With DFT-r2SCAN, we obtain for LiSr2Nb3O10 (C2) a mean electron mass of 0.49 electron masses. Calculations on K<sub>2</sub>SiO<sub>3</sub> (Cmce, #64) with DFT-r2SCAN yield a mean electron mass of 0.47 electron masses. Calculations on LiGeSe2 (P-1) with DFT-r2SCAN yield a mean electron mass of 0.40 electron masses. Calculations on SrMgF<sub>4</sub> (P2<sub>1</sub>/c, #14) with DFT-r2SCAN yield a mean electron mass of 0.55 electron masses.